Rb₃Bi₂Cl₆F₃ [P3̄m1, trigonal] | r2SCAN+rVV10 | field gradient Vzz (Bi): -10.8 ×10²¹ V/m² | field gradient's asymmetry (Bi): 0.00 | quadrupole coupling size (Bi): 110 MHz | highest NQR line (Bi): 18.4 MHz | field gradient Vzz (Cl): 9.65 ×10²¹ V/m² | field gradient's asymmetry (Cl): 0.02
Ba₄PtGa₄ [P4₂/nmc, tetragonal] | r2SCAN meta-GGA | field gradient Vzz (Ba): -3.78 ×10²¹ V/m² | field gradient's asymmetry (Ba): 0.97 | quadrupole coupling size (Ba): 21.6 MHz | highest NQR line (Ba): 12.4 MHz | field gradient Vzz (Ga): -2.94 ×10²¹ V/m² | field gradient's asymmetry (Ga): 0.48
Sc₈CO₃S₃ [R3̄m, rhombohedral] | r2SCAN meta-GGA | field gradient Vzz (C): -0.06 ×10²¹ V/m² | field gradient's asymmetry (C): 0.00 | field gradient Vzz (O): 1.02 ×10²¹ V/m² | field gradient's asymmetry (O): 0.74 | quadrupole coupling size (O): 0.631 MHz | highest NQR line (O): 0.174 MHz
SnF4 [Ccce] | r2SCAN+rVV10 | field gradient Vzz (Sn): 7.34 ×10²¹ V/m² | field gradient's asymmetry (Sn): 0.39 | field gradient Vzz (F): 12.2 ×10²¹ V/m² | field gradient's asymmetry (F): 0.75
HfCuGaGe [P4/nmm, tetragonal] | r2SCAN meta-GGA | field gradient Vzz (Ge): 13.3 ×10²¹ V/m² | field gradient's asymmetry (Ge): 0.00 | quadrupole coupling size (Ge): 63.0 MHz | highest NQR line (Ge): 10.5 MHz
Zn₂Si₂AsP₃ [C2, monoclinic] | r2SCAN meta-GGA | field gradient Vzz (As): -13.9 ×10²¹ V/m² | field gradient's asymmetry (As): 0.81 | quadrupole coupling size (As): 105 MHz | highest NQR line (As): 57.8 MHz
Sc₂IrPd₃Ge₄ [P4̄m2, tetragonal] | r2SCAN meta-GGA | field gradient Vzz (Sc): 1.16 ×10²¹ V/m² | field gradient's asymmetry (Sc): 0.06 | quadrupole coupling size (Sc): 6.17 MHz | highest NQR line (Sc): 1.32 MHz
ordered Ta₀.₅Nb₀.₅Fe₂ [F4̄3m, cubic] | r2SCAN meta-GGA | field gradient Vzz (Ta): 0.00 ×10²¹ V/m² | field gradient Vzz (Nb): 0.00 ×10²¹ V/m² | field gradient Vzz (Fe): -4.12 ×10²¹ V/m² | field gradient's asymmetry (Fe): 0.00
KThReN₄ [P2₁/m, monoclinic] | r2SCAN meta-GGA | field gradient Vzz (K): -2.83 ×10²¹ V/m² | field gradient's asymmetry (K): 0.42 | quadrupole coupling size (K): 4.12 MHz | highest NQR line (K): 2.12 MHz | field gradient Vzz (Th): 32.4 ×10²¹ V/m² | field gradient's asymmetry (Th): 0.96
BaLa2GeN4 [Cmcm] | r2SCAN meta-GGA | field gradient Vzz (Ba): 10.2 ×10²¹ V/m² | field gradient's asymmetry (Ba): 0.51 | quadrupole coupling size (Ba): 58.4 MHz | highest NQR line (Ba): 30.5 MHz | field gradient Vzz (La): -2.88 ×10²¹ V/m² | field gradient's asymmetry (La): 0.34
USnS₄ [C2/m, monoclinic] | r2SCAN+rVV10 | field gradient Vzz (Sn): -1.62 ×10²¹ V/m² | field gradient's asymmetry (Sn): 0.95
Ba₃In₂Se₆ [C2/c, monoclinic] | r2SCAN+rVV10 | field gradient Vzz (In): 11.6 ×10²¹ V/m² | field gradient's asymmetry (In): 0.63 | quadrupole coupling size (In): 217 MHz | highest NQR line (In): 34.9 MHz
Ti5Mn4Ru [P4/mmm] | r2SCAN meta-GGA | field gradient Vzz (Ru): 0.59 ×10²¹ V/m² | field gradient's asymmetry (Ru): 0.00 | quadrupole coupling size (Ru): 6.53 MHz | highest NQR line (Ru): 1.96 MHz
PbMgMnBr₆ [P3̄1c, trigonal] | r2SCAN+U+rVV10 | field gradient Vzz (Pb): -1.19 ×10²¹ V/m² | field gradient's asymmetry (Pb): 0.00 | field gradient Vzz (Mg): 0.029 ×10²¹ V/m² | field gradient's asymmetry (Mg): 0.00 | quadrupole coupling size (Mg): 0.140 MHz | highest NQR line (Mg): 0.042 MHz
Fr₂ZnGe [Cmcm, orthorhombic] | r2SCAN meta-GGA | field gradient Vzz (Fr): -11.7 ×10²¹ V/m² | field gradient's asymmetry (Fr): 0.22 | field gradient Vzz (Zn): -13.8 ×10²¹ V/m² | field gradient's asymmetry (Zn): 0.35 | quadrupole coupling size (Zn): 40.8 MHz | highest NQR line (Zn): 12.0 MHz
Zr2Rh3Al [P63/mmc] | r2SCAN meta-GGA | field gradient Vzz (Zr): 4.91 ×10²¹ V/m² | field gradient's asymmetry (Zr): 0.00 | quadrupole coupling size (Zr): 20.9 MHz | highest NQR line (Zr): 6.27 MHz | field gradient Vzz (Rh): -8.53 ×10²¹ V/m² | field gradient's asymmetry (Rh): 0.50
Ba₃GdTiS₆ [R3̄c, rhombohedral] | r2SCAN+rVV10 | field gradient Vzz (Ba): 5.67 ×10²¹ V/m² | field gradient's asymmetry (Ba): 0.80 | quadrupole coupling size (Ba): 32.3 MHz | highest NQR line (Ba): 17.8 MHz | field gradient Vzz (Gd): -21.2 ×10²¹ V/m² | field gradient's asymmetry (Gd): 0.00
SrCaSi2 [Pmc21] | r2SCAN meta-GGA | field gradient Vzz (Sr): 3.61 ×10²¹ V/m² | field gradient's asymmetry (Sr): 0.19 | quadrupole coupling size (Sr): 26.6 MHz | highest NQR line (Sr): 4.42 MHz | field gradient Vzz (Ca): 2.02 ×10²¹ V/m² | field gradient's asymmetry (Ca): 0.19
K₂LiMgCl₅ [Cmc2₁, orthorhombic] | r2SCAN+rVV10 | field gradient Vzz (Li): 0.124 ×10²¹ V/m² | field gradient's asymmetry (Li): 0.74 | quadrupole coupling size (Li): 0.120 MHz | highest NQR line (Li): 0.065 MHz | field gradient Vzz (Mg): -1.20 ×10²¹ V/m² | field gradient's asymmetry (Mg): 0.56
ScRhGa₃ [Pm3̄m, cubic] | r2SCAN meta-GGA | field gradient Vzz (Sc): 3.37 ×10²¹ V/m² | field gradient's asymmetry (Sc): 0.00 | quadrupole coupling size (Sc): 17.9 MHz | highest NQR line (Sc): 3.84 MHz | field gradient Vzz (Rh): 4.77 ×10²¹ V/m² | field gradient's asymmetry (Rh): 0.00
GdScZn4 [P6/mmm] | r2SCAN meta-GGA | field gradient Vzz (Gd): -11.8 ×10²¹ V/m² | field gradient's asymmetry (Gd): 0.00 | quadrupole coupling size (Gd): 362 MHz | highest NQR line (Gd): 181 MHz | field gradient Vzz (Sc): -1.25 ×10²¹ V/m² | field gradient's asymmetry (Sc): 0.00
FeCuAl₂ [P4/mmm, tetragonal] | r2SCAN meta-GGA | field gradient Vzz (Al): 0.30 ×10²¹ V/m² | field gradient's asymmetry (Al): 0.00 | quadrupole coupling size (Al): 1.06 MHz | highest NQR line (Al): 0.319 MHz
Cs₃InAs₂ [Ibam, orthorhombic] | r2SCAN+rVV10 | field gradient Vzz (In): -0.99 ×10²¹ V/m² | field gradient's asymmetry (In): 0.69 | quadrupole coupling size (In): 18.6 MHz | highest NQR line (In): 2.97 MHz | field gradient Vzz (As): -16.4 ×10²¹ V/m² | field gradient's asymmetry (As): 0.14
Ag₆CrSiO₈ [I4₁/amd, tetragonal] | r2SCAN meta-GGA | field gradient Vzz (Cr): 1.47 ×10²¹ V/m² | field gradient's asymmetry (Cr): 0.00 | quadrupole coupling size (Cr): 5.32 MHz | highest NQR line (Cr): 2.66 MHz | field gradient Vzz (Si): -0.13 ×10²¹ V/m² | field gradient's asymmetry (Si): 0.00
NbZn₃Ga₃ [R3̄m, rhombohedral] | r2SCAN meta-GGA | field gradient Vzz (Nb): -1.27 ×10²¹ V/m² | field gradient's asymmetry (Nb): 0.00 | quadrupole coupling size (Nb): 9.79 MHz | highest NQR line (Nb): 1.63 MHz | field gradient Vzz (Zn): -8.20 ×10²¹ V/m² | field gradient's asymmetry (Zn): 0.55
C10H13BiCl2O2 [P-1] | r2SCAN+rVV10 | field gradient Vzz (Bi): -144 ×10²¹ V/m² | field gradient's asymmetry (Bi): 0.32 | quadrupole coupling size (Bi): 1472 MHz | highest NQR line (Bi): 243 MHz
NaGaF4 [Pbcn] | r2SCAN meta-GGA | field gradient Vzz (Na): 1.71 ×10²¹ V/m² | field gradient's asymmetry (Na): 0.61 | quadrupole coupling size (Na): 4.29 MHz | highest NQR line (Na): 2.27 MHz | field gradient Vzz (Ga): -9.45 ×10²¹ V/m² | field gradient's asymmetry (Ga): 0.06
Fe2Ni8Ge [C2/m] | r2SCAN meta-GGA | field gradient Vzz (Fe): -0.91 ×10²¹ V/m² | field gradient's asymmetry (Fe): 0.91 | field gradient Vzz (Ge): -1.37 ×10²¹ V/m² | field gradient's asymmetry (Ge): 0.19 | quadrupole coupling size (Ge): 6.48 MHz | highest NQR line (Ge): 1.08 MHz
NiCoAsO₆ [P3̄1c, trigonal] | r2SCAN+U | field gradient Vzz (Ni): 0.30 ×10²¹ V/m² | field gradient's asymmetry (Ni): 0.00 | quadrupole coupling size (Ni): 1.19 MHz | highest NQR line (Ni): 0.596 MHz | field gradient Vzz (Co): 10.7 ×10²¹ V/m² | field gradient's asymmetry (Co): 0.00
Ca3PdAl3Si2 [P-62m] | r2SCAN meta-GGA | field gradient Vzz (Si): -5.09 ×10²¹ V/m² | field gradient's asymmetry (Si): 0.00
BiUTe [P4/nmm, tetragonal] | r2SCAN+rVV10 | field gradient Vzz (Bi): -87.5 ×10²¹ V/m² | field gradient's asymmetry (Bi): 0.00 | quadrupole coupling size (Bi): 893 MHz | highest NQR line (Bi): 149 MHz | field gradient Vzz (Te): -5.70 ×10²¹ V/m² | field gradient's asymmetry (Te): 0.00
Mg₅Rh₂ [Ibam, orthorhombic] | r2SCAN meta-GGA | field gradient Vzz (Rh): 1.55 ×10²¹ V/m² | field gradient's asymmetry (Rh): 0.00